Computed values

MoF5* + B* → MoF4* + BF* on Mo(110) was studied in harmonic transition-state theory on optB88-vdW//rev-vdW-DF2 (remark: the same calculation in rev-vdW-DF2 missed its lab check on barriers; a lower path, on which other bonds change too, may exist), where its log10 of the forward rate constant in s⁻¹ (200 °C, per site at unit coverages) equals 1.2, its log10 of the forward rate constant in s⁻¹ (300 °C, per site at unit coverages) equals 3.3, its log10 of the forward rate constant in s⁻¹ (400 °C, per site at unit coverages) equals 4.8 and its log10 of the backward rate constant in s⁻¹ (300 °C, per site at unit coverages) equals -5.9.
the cleavage of surface-bound acetylacetonate into adsorbed CH3C(O)CHC(CH2)O and one hydrogen adatom on the (10-15) face of Ru (acac: acetylacetonate) was studied in harmonic transition-state theory on optB88-vdW//rev-vdW-DF2 (remark: the same calculation in rev-vdW-DF2 missed its lab check on barriers), where its log10 of the forward rate constant in s⁻¹ (200 °C) equals 8.2, its log10 of the forward rate constant in s⁻¹ (300 °C) equals 9.0, its log10 of the forward rate constant in s⁻¹ (400 °C) equals 9.6 and its log10 of the backward rate constant in s⁻¹ (300 °C, per site at unit coverages) equals 6.0.
Within harmonic transition-state theory on r2SCAN+rVV10//rev-vdW-DF2, dissociation of adsorbed RuH2(PF3)2 into RuH(PF3)2* and H* on Al-terminated RuAl(100) (remark: the same calculation in rev-vdW-DF2 missed its lab check on barriers) is found to have a log10 of the forward rate constant in s⁻¹ (200 °C) of -0.3, a log10 of the forward rate constant in s⁻¹ (300 °C) of 2.1, a log10 of the forward rate constant in s⁻¹ (400 °C) of 3.8 and a log10 of the backward rate constant in s⁻¹ (300 °C, per site at unit coverages) of 9.5.
Within harmonic transition-state theory on RPBE//rev-vdW-DF2, the elementary step AlHF* + * → AlF* + H* on Rh(111) (remark: a bond is so stretched that an adsorbate may be little more than its pieces) is found to have a log10 of the forward rate constant in s⁻¹ (200 °C) of 13.0, a log10 of the forward rate constant in s⁻¹ (300 °C) of 13.1 and a log10 of the forward rate constant in s⁻¹ (400 °C) of 13.1.
the dissociation step *CH2CNC → *CH2C + *CN on the (0001) facet of Co was studied in harmonic transition-state theory on RPBE//rev-vdW-DF2, where its log10 of the forward rate constant in s⁻¹ (200 °C) equals 11.0, its log10 of the forward rate constant in s⁻¹ (300 °C) equals 11.5, its log10 of the forward rate constant in s⁻¹ (400 °C) equals 11.8 and its log10 of the backward rate constant in s⁻¹ (300 °C, per site at unit coverages) equals 3.6.
Within harmonic transition-state theory on rev-vdW-DF2, the reaction Hdmap* → dmap* + H* on Al-terminated θ-CuAl2(001) (Hdmap: 1-dimethylamino-2-propanol, dmap: 1-dimethylamino-2-propoxide) (remark: this method missed its lab check on barriers) is found to have a log10 of the forward rate constant in s⁻¹ (200 °C) of 12.0, a log10 of the forward rate constant in s⁻¹ (300 °C) of 12.1, a log10 of the forward rate constant in s⁻¹ (400 °C) of 12.3, a log10 of the backward rate constant in s⁻¹ (300 °C, per site at unit coverages) of -0.1 and a log10 of the reaction probability per collision from the gas (300 °C) of 0.0.
Within harmonic transition-state theory on r2SCAN+rVV10//rev-vdW-DF2, dissociation of adsorbed SiCl4 into SiCl3* and Cl* on Si-terminated CoSi2(111) (remark: the same calculation in rev-vdW-DF2 missed its lab check on barriers) is found to have a log10 of the forward rate constant in s⁻¹ (200 °C) of 1.2, a log10 of the forward rate constant in s⁻¹ (300 °C) of 3.1, a log10 of the forward rate constant in s⁻¹ (400 °C) of 4.5, a log10 of the backward rate constant in s⁻¹ (300 °C, per site at unit coverages) of -5.6 and a log10 of the reaction probability per collision from the gas (300 °C) of -9.3.
the reaction Ti(N(CH3)2)* → Ti(CH3NCH2)* + H* on Si-terminated C49-TiSi2(021) (axes a < c < b) was studied in harmonic transition-state theory on RPBE//rev-vdW-DF2 (remark: the barrier may be too low, as DFT didn't follow the whole path), where its log10 of the forward rate constant in s⁻¹ (200 °C) equals 1.1, its log10 of the forward rate constant in s⁻¹ (300 °C) equals 3.1, its log10 of the forward rate constant in s⁻¹ (400 °C) equals 4.5 and its log10 of the backward rate constant in s⁻¹ (300 °C, per site at unit coverages) equals 6.0.
Within harmonic transition-state theory on RPBE//rev-vdW-DF2, SiF3I* → SiF3* + I* on Co/Si-terminated CoSi(100) is found to have a log10 of the forward rate constant in s⁻¹ (200 °C) of 8.9, a log10 of the forward rate constant in s⁻¹ (300 °C) of 9.5, a log10 of the forward rate constant in s⁻¹ (400 °C) of 9.9, a log10 of the backward rate constant in s⁻¹ (300 °C, per site at unit coverages) of -1.0 and a log10 of the reaction probability per collision from the gas (300 °C) of -6.8.
the reaction MoF5* + Si* → MoF4* + SiF* on Si-terminated Mo3Si(110) was studied in harmonic transition-state theory on r2SCAN+rVV10//rev-vdW-DF2 (remark: the same calculation in rev-vdW-DF2 missed its lab check on barriers; the path may rise further; only an estimate, as no saddle converged), where its log10 of the forward rate constant in s⁻¹ (200 °C, per site at unit coverages) equals 2.0, its log10 of the forward rate constant in s⁻¹ (300 °C, per site at unit coverages) equals 3.9 and its log10 of the forward rate constant in s⁻¹ (400 °C, per site at unit coverages) equals 5.2.
the reaction Mo(N(CH3)2)(NH)* → Mo(N(CH3)2)* + NH* on Mo/N-terminated β-Mo2N(001) was studied in harmonic transition-state theory on RPBE//rev-vdW-DF2, where its log10 of the forward rate constant in s⁻¹ (200 °C) equals -3.9, its log10 of the forward rate constant in s⁻¹ (300 °C) equals -1.0, its log10 of the forward rate constant in s⁻¹ (400 °C) equals 1.1 and its log10 of the backward rate constant in s⁻¹ (300 °C, per site at unit coverages) equals 6.2.
cyclo[CH2CH2CH2CH2CHCH]_ads → cyclo[CH2CH2CH2CHCHCH]_ads + H_ads at the iridium (111) surface was studied in harmonic transition-state theory on RPBE//rev-vdW-DF2 (remark: the reactant is unbound in this method, so this means little), where its log10 of the forward rate constant in s⁻¹ (200 °C) equals 8.6, its log10 of the forward rate constant in s⁻¹ (300 °C) equals 9.4 and its log10 of the forward rate constant in s⁻¹ (400 °C) equals 10.0.
Within harmonic transition-state theory on optB88-vdW//rev-vdW-DF2, the splitting of surface-bound OH into adsorbed hydrogen and oxygen atoms on Al/Ir-terminated IrAl(110) (remark: the same calculation in rev-vdW-DF2 missed its lab check on barriers) is found to have a log10 of the forward rate constant in s⁻¹ (200 °C) of 5.0, a log10 of the forward rate constant in s⁻¹ (300 °C) of 6.4, a log10 of the forward rate constant in s⁻¹ (400 °C) of 7.4 and a log10 of the backward rate constant in s⁻¹ (300 °C, per site at unit coverages) of 1.4.
Within harmonic transition-state theory on optB88-vdW//rev-vdW-DF2, the reaction CH3CH(CH3)OH* → CH3C(CH3)OH* + H* on W(110) (remark: the same calculation in rev-vdW-DF2 missed its lab check on barriers) is found to have a log10 of the forward rate constant in s⁻¹ (200 °C) of 3.7, a log10 of the forward rate constant in s⁻¹ (300 °C) of 5.2, a log10 of the forward rate constant in s⁻¹ (400 °C) of 6.3, a log10 of the backward rate constant in s⁻¹ (300 °C, per site at unit coverages) of 2.9 and a log10 of the reaction probability per collision from the gas (300 °C) of -2.2.
the reaction SiHCl3* → SiCl3* + H* on Si-terminated HfSi(210) (axes b < c < a) was studied in harmonic transition-state theory on RPBE//rev-vdW-DF2 (remark: it probably has a faster way to split), where its log10 of the forward rate constant in s⁻¹ (200 °C) equals 12.6, its log10 of the forward rate constant in s⁻¹ (300 °C) equals 12.6, its log10 of the forward rate constant in s⁻¹ (400 °C) equals 12.6, its log10 of the backward rate constant in s⁻¹ (300 °C, per site at unit coverages) equals 9.0 and its log10 of the reaction probability per collision from the gas (300 °C) equals -0.2.
dissociation of adsorbed PF2 into PF* and F* on Si-terminated NiSi2(111) was studied in harmonic transition-state theory on RPBE//rev-vdW-DF2, where its log10 of the forward rate constant in s⁻¹ (200 °C) equals 4.2, its log10 of the forward rate constant in s⁻¹ (300 °C) equals 5.6, its log10 of the forward rate constant in s⁻¹ (400 °C) equals 6.6 and its log10 of the backward rate constant in s⁻¹ (300 °C, per site at unit coverages) equals -2.1.
Within harmonic transition-state theory on optB88-vdW//rev-vdW-DF2, cyclo[CH2CH2CHCHCH2CHCHCH]_ads → cyclo[CH2CHCHCH2CHCHCHCH]_ads + H_ads at the copper (111) surface (remark: the same calculation in rev-vdW-DF2 missed its lab check on barriers) is found to have a log10 of the forward rate constant in s⁻¹ (200 °C) of 4.1, a log10 of the forward rate constant in s⁻¹ (300 °C) of 5.7, a log10 of the forward rate constant in s⁻¹ (400 °C) of 6.8 and a log10 of the backward rate constant in s⁻¹ (300 °C, per site at unit coverages) of 8.6.
cyclo[C(CHCH2)CHCHCHCH]_ads → cyclo[C(CHCH)CHCHCHCH]_ads + H_ads at the nickel (111) surface was studied in harmonic transition-state theory on rev-vdW-DF2 (remark: this method missed its lab check on barriers), where its log10 of the forward rate constant in s⁻¹ (200 °C) equals 7.7, its log10 of the forward rate constant in s⁻¹ (300 °C) equals 8.6, its log10 of the forward rate constant in s⁻¹ (400 °C) equals 9.2 and its log10 of the backward rate constant in s⁻¹ (300 °C, per site at unit coverages) equals 7.8.
*Ti(NH)Cl + *H → *Ti(NH) + *HCl on the mixed N/Ti-terminated TiN(100) surface was studied in harmonic transition-state theory on RPBE//rev-vdW-DF2 (remark: the saddle is only one stage's, and another may be higher; freeing the products takes more than this barrier; a lower minimum lies just before the saddle; DFT didn't follow the whole path; a reactant or product has no intact minimum), where its log10 of the forward rate constant in s⁻¹ (200 °C, per site at unit coverages) equals -9.6, its log10 of the forward rate constant in s⁻¹ (300 °C, per site at unit coverages) equals -5.4 and its log10 of the forward rate constant in s⁻¹ (400 °C, per site at unit coverages) equals -2.5.
the loss of the N(CH3)2 ligand from adsorbed Al(N(CH3)2)(Cp) to form surface-bound Al(Cp) and N(CH3)2 species on Al/Co-terminated CoAl(110) was studied in harmonic transition-state theory on optB88-vdW//rev-vdW-DF2 (remark: the same calculation in rev-vdW-DF2 missed its lab check on barriers), where its log10 of the forward rate constant in s⁻¹ (200 °C) equals 2.8, its log10 of the forward rate constant in s⁻¹ (300 °C) equals 4.7, its log10 of the forward rate constant in s⁻¹ (400 °C) equals 6.0 and its log10 of the backward rate constant in s⁻¹ (300 °C, per site at unit coverages) equals 6.4.
the surface reaction SiCl2I2* → SiClI2* + Cl* on the Si-terminated PtSi(011) surface (axes b < a < c) was studied in harmonic transition-state theory on RPBE//rev-vdW-DF2 (remark: a pose with a barely broken bond is lower; further bonds break past the saddle; the reactant is unbound in this method, so this means little), where its log10 of the forward rate constant in s⁻¹ (200 °C) equals 7.3, its log10 of the forward rate constant in s⁻¹ (300 °C) equals 8.3 and its log10 of the forward rate constant in s⁻¹ (400 °C) equals 9.0.
Within harmonic transition-state theory on rev-vdW-DF2, dissociation of adsorbed Ti(CH3)2 into Ti(CH2)(CH3)* and H* on Al-terminated Al3Ti(110) (remark: this method missed its lab check on barriers; the barrier may be too low, as DFT didn't follow the whole path) is found to have a log10 of the forward rate constant in s⁻¹ (200 °C) of 6.0, a log10 of the forward rate constant in s⁻¹ (300 °C) of 7.2, a log10 of the forward rate constant in s⁻¹ (400 °C) of 8.0 and a log10 of the backward rate constant in s⁻¹ (300 °C, per site at unit coverages) of 9.1.
Within harmonic transition-state theory on r2SCAN+rVV10//rev-vdW-DF2, the elementary step (CH3)3CN* → CH3C(CH3)N* + CH3* over the Si termination of hexagonal MoSi2(10-11) (remark: the same calculation in rev-vdW-DF2 missed its lab check on barriers) is found to have a log10 of the forward rate constant in s⁻¹ (200 °C) of -7.7, a log10 of the forward rate constant in s⁻¹ (300 °C) of -3.9, a log10 of the forward rate constant in s⁻¹ (400 °C) of -1.3 and a log10 of the backward rate constant in s⁻¹ (300 °C, per site at unit coverages) of -9.9.
the reaction RhF5* → RhF4* + F* on Al/Rh-terminated RhAl(110) was studied in harmonic transition-state theory on r2SCAN+rVV10//rev-vdW-DF2 (remark: the same calculation in rev-vdW-DF2 missed its lab check on barriers), where its log10 of the forward rate constant in s⁻¹ (200 °C) equals 11.7, its log10 of the forward rate constant in s⁻¹ (300 °C) equals 11.8, its log10 of the forward rate constant in s⁻¹ (400 °C) equals 12.0 and its log10 of the backward rate constant in s⁻¹ (300 °C, per site at unit coverages) equals -0.4.